Simulation summary

According to RPBE, PtNi3Si4 in Pm has a N(E) within ~0.2 eV of EF of 0.285 states/eV per atom. According to r2SCAN, Ba2RuTaO6 in Fm-3m (+3% uniaxial strain along [001]) has a N(E) within ~0.2 eV of EF of 0.277 states/eV per atom, a spin polarization P close to the Fermi level of -99.64 % and a largest on-site spin moment of 0.776 μB. According to rSCAN, NaAs in P4/mmm has a N(E) within ~0.2 eV of EF of 0.315 states/eV per atom and a Fermi-surface average of vF of 10.82 10⁵ m/s. According to PBEsol, K2ZrWO6 in P4/mmm (+4.5% shear strain between [110] and [001]) has a N(E) within ~0.2 eV of EF of 0.097 states/eV per atom, a total energy per atom referenced to zero strain of 6.328 meV per atom and a shear component of the stress tensor of 3.408 GPa. According to PBE, TaN in P63/mmc has a N(E) within ~0.2 eV of EF of 0.268 states/eV per atom, a Fermi-surface average of vF of 4.738 10⁵ m/s and a relative energy vs. the P-62m polymorph of 245.6 meV per atom. At the PBE level, AgAl3 in Pm-3m (on the lattice of CuAl3) shows a N(E) within ~0.2 eV of EF of 0.322 states/eV per atom and a Fermi-surface average of vF of 13.11 10⁵ m/s. At the PBE level, TaOTe in Pmn21 shows a N(E) within ~0.2 eV of EF of 0.615 states/eV per atom. According to LDA, Si2VMo2N5 in R3m (+0.75% uniaxial strain along [0001]) has a N(E) within ~0.2 eV of EF of 0.433 states/eV per atom. At the PW91 level, MgNiZn in Imma (at 3 GPa) shows a N(E) within ~0.2 eV of EF of 0.425 states/eV per atom. At the LAK level, InVO3 in R3c (-3.6% uniaxial strain along [0001]) shows a N(E) within ~0.2 eV of EF of 0.129 states/eV per atom, a spin polarization P close to the Fermi level of 98.85 % and a largest on-site spin moment of 1.826 μB. At the PBE level, a two-dimensional (2D) nanosheet of HfSnSe10 shows a N(E) within ~0.2 eV of EF of 0.153 states/eV per atom. According to PW91, Hf3ZrN4 in Cmmm (at 1.5 GPa) has a N(E) within ~0.2 eV of EF of 0.326 states/eV per atom. According to PBEsol, InGa3N3As in P3m1 (+2.4% uniaxial strain along [0001], other dimensions held) has a N(E) within ~0.2 eV of EF of 0.114 states/eV per atom, a total energy per atom referenced to zero strain of 5.111 meV per atom and a uniaxial stress (tension positive) of 5.114 GPa. According to PBEsol, TiHf2C2N in I4mm (-4.5% uniaxial strain along [110]) has a N(E) within ~0.2 eV of EF of 0.236 states/eV per atom, a total energy per atom referenced to zero strain of 47.02 meV per atom and a uniaxial stress (tension positive) of -31.64 GPa. At the LDA level, YBr in P-3m1 (on the lattice of YI) shows a N(E) within ~0.2 eV of EF of 1.576 states/eV per atom and a Fermi-surface average of vF of 1.715 10⁵ m/s. At the LAK level, Ta2Nb2CN3 in Cm (+3% uniaxial strain along [100]) shows a N(E) within ~0.2 eV of EF of 0.300 states/eV per atom. At the PW91 level, NiCu3 in Pm-3m (remark: doubtful) shows a N(E) within ~0.2 eV of EF of 0.562 states/eV per atom and a Fermi-surface average of vF of 4.175 10⁵ m/s. At the PBE level, Co2InNi in Cmmm (on the lattice of Co2PdNi) shows a N(E) within ~0.2 eV of EF of 1.283 states/eV per atom, a Fermi-surface average of vF of 2.207 10⁵ m/s, a spin polarization P close to the Fermi level of -66.50 % and a largest on-site spin moment of 1.183 μB. According to PBEsol+D3(BJ), Al (+2% biaxial strain in the (001) plane, other dimensions held) has a N(E) within ~0.2 eV of EF of 0.385 states/eV per atom, a Fermi-surface average of vF of 14.92 10⁵ m/s and an average in-plane stress (tensile positive) of 4.043 GPa. According to LDA+SOC, LaCu2 in P6/mmm (at 4.5 GPa) has a N(E) within ~0.2 eV of EF of 0.602 states/eV per atom and a Fermi-surface average of vF of 5.308 10⁵ m/s. At the r2SCAN level, cubic perovskite BaMoO3 in Pm-3m shows a N(E) within ~0.2 eV of EF of 0.381 states/eV per atom, a shear modulus (VRH average) of 100.7 GPa, an isotropic Young's modulus in the Voigt–Reuss–Hill (VRH) scheme of 257.6 GPa, a C11 of 344.2 GPa, a C12 of 119.2 GPa and a C44 of 93.48 GPa. When it is measured, the shear modulus is 94 GPa (cubic perovskite). At the LDA level, NbWSe2Te2 in P3m1 (-2% biaxial strain in the (0001) plane) shows a N(E) within ~0.2 eV of EF of 0.718 states/eV per atom, a total energy per atom referenced to zero strain of 11.23 meV per atom and an average in-plane stress (tensile positive) of -3.741 GPa. At the RPBE level, Hf2CoNi3Si4 in C222 (+1.5% biaxial strain in the (001) plane) shows a N(E) within ~0.2 eV of EF of 0.559 states/eV per atom, a spin polarization P close to the Fermi level of 5.39 % and a largest on-site spin moment of 0.594 μB. At the PBEsol level, A15 Cr3Si shows a N(E) within ~0.2 eV of EF of 0.682 states/eV per atom. At the MS2 level, ZnTiO3 in Pm-3m (at 8 GPa) (remark: doubtful) shows a N(E) within ~0.2 eV of EF of 0.056 states/eV per atom. According to revPBE, Be3Ga in P-6m2 has a N(E) within ~0.2 eV of EF of 0.198 states/eV per atom. At the r2SCAN level, ZrTaC2 in P4/mmm shows a N(E) within ~0.2 eV of EF of 0.269 states/eV per atom, a Fermi-surface average of vF of 8.059 10⁵ m/s, a shear modulus (VRH average) of 205.0 GPa, an isotropic Young's modulus in the Voigt–Reuss–Hill (VRH) scheme of 495.1 GPa, a C11 of 542.2 GPa and a C12 of 177.6 GPa. According to PBEsol, Hf2Si2PI in P4mm (-2% uniaxial strain along [001]) has a N(E) within ~0.2 eV of EF of 0.204 states/eV per atom, a total energy per atom referenced to zero strain of 1.873 meV per atom and a uniaxial stress (tension positive) of -1.347 GPa. According to revPBE, RuCoB in Fmmm has a N(E) within ~0.2 eV of EF of 0.931 states/eV per atom, a spin polarization P close to the Fermi level of -25.59 % and a largest on-site spin moment of 1.305 μB. At the AM05 level, Pt2NiPdGe2Si2 in Pm (+4.5% shear strain between [100] and [001]) shows a N(E) within ~0.2 eV of EF of 0.294 states/eV per atom. At the SCAN level, PbMgS2 in P-6m2 (remark: doubtful) shows a N(E) within ~0.2 eV of EF of 0.117 states/eV per atom. At the LDA level, NbWS4 in R3m (at 1.5 GPa) shows a N(E) within ~0.2 eV of EF of 0.405 states/eV per atom.